First-principles data

When SrCl2 (111) [Fm-3m]/PbS (100) [Fm-3m], fit 2 is calculated with r2SCAN+rVV10 with HSE06 band edges, the hole barrier from SrCl2 into PbS is -3.62 eV and the electron barrier from PbS into SrCl2 is 2.59 eV.